DFT results

With HSE06-D3//r2SCAN+rVV10, we obtain for HCl on the chlorinated rutile TiO$_2$(110) surface carrying 2.6 terminal and 2.6 bridging Cl atoms per nm² (coverage 0.87 per nm², intact) (remark: not checked against measurements; depends on the slab's thickness) an E$_{ad}$ (negative values indicate attraction to the surface) of -0.69 eV.
With r2SCAN+rVV10, we obtain for HF adsorbed on low-cristobalite SiO$_2$(101) with a surface NH$_2$ density of 4.9 nm⁻² (coverage 0.61 per nm², intact) (remark: not checked against measurements; the surface is metastable, as it has a lower form) an E$_{ad}$ (negative values indicate attraction to the surface) of -0.74 eV.
With r2SCAN+rVV10, we obtain for AlCl3 adsorbed on fluorinated α-Al2O3(0001), with 15.3 bridging F per nm² (coverage 0.73 per nm², intact) (remark: not checked against measurements; counts from the monomer, though the vapour can be largely dimers) an E$_{ad}$ (negative values indicate attraction to the surface) of -0.41 eV.
With optB88-vdW//rev-vdW-DF2, we obtain for CH2CHCHCH2 adsorbed on Ir(111) (remark: the same calculation in rev-vdW-DF2 missed its lab check) an adsorption energy, with more negative values meaning stronger binding of -2.30 eV and an energy of formation from CH$_4$(g) and H$_2$(g) of 2.40 eV.
With rev-vdW-DF2, we obtain for GeCl$_4$ adsorbed on Ru(0001) precovered with 1 ML H in fcc hollows (coverage 0.99 per nm², intact) (remark: not checked against measurements) an E$_{ad}$ (negative values indicate attraction to the surface) of -0.38 eV.
With HSE06-D3//r2SCAN+rVV10, we obtain for benzaldehyde adsorbed on Si(100)-(2×1), with one OH and one H on each dimer, and every OH on the same side of the row (coverage 0.85 per nm², intact) (remark: not checked against measurements; at best metastable, as a reacted form is lower in r2SCAN+rVV10) an E$_{ad}$ (negative values indicate attraction to the surface) of -0.92 eV.
Calculations on SiF$_2$/NH-terminated TiN(111), NH filling the next N layer (coverage 1.08 per nm², intact) with r2SCAN+rVV10 (remark: not checked against measurements; an idealized termination) yield an E$_{ad}$ (negative values indicate attraction to the surface) of -2.64 eV.
Calculations on SiH$_2$Cl$_2$ on fluorinated β-phase Ga$_2$O$_3$(010) with terminal and bridging F densities of 2.9 and 8.7 nm⁻² (coverage 0.73 per nm², intact) with HSE06-D3//r2SCAN+rVV10 (remark: not checked against measurements; the surface is metastable, as it has a lower form; at best metastable, as a reacted form is lower in r2SCAN+rVV10) yield an E$_{ad}$ (negative values indicate attraction to the surface) of -0.82 eV.
With RPBE//rev-vdW-DF2, we obtain for Br* on Si-terminated TiSi(210) (lattice constants b < c < a) (remark: the same calculation in rev-vdW-DF2 missed its lab check) an adsorption energy, with more negative values meaning stronger binding of -2.78 eV and an energy of formation from HBr(g) and H$_2$(g) of -1.18 eV.
Calculations on NH$_3$ adsorbed on the hydroxylated (10$\bar{1}$0) surface of wurtzite ZnO carrying 3.0 terminal OH, 3.0 bridging OH and 3.0 H$_2$O per nm² (coverage 0.75 per nm², intact) with ωB97M-V//r2SCAN+rVV10 (remark: not checked against measurements) yield an E$_{ad}$ (negative values indicate attraction to the surface) of -0.46 eV.
With rev-vdW-DF2, we obtain for bis(1-dimethylamino-2-methyl-2-propoxo)germanium adsorbed on bare Cu(111) (coverage 0.67 per nm², intact) (remark: the same calculation in r2SCAN+rVV10 missed its lab check) an E$_{ad}$ (negative values indicate attraction to the surface) of -1.71 eV.
Calculations on SiCl$_2$* on Si-terminated C54-TiSi$_2$(111) with optB88-vdW//rev-vdW-DF2 (remark: the same calculation in rev-vdW-DF2 missed its lab check) yield an adsorption energy, with more negative values meaning stronger binding of -1.91 eV and a formation energy w.r.t. HCl(g) + SiH$_4$(g) + H$_2$(g) of -2.16 eV.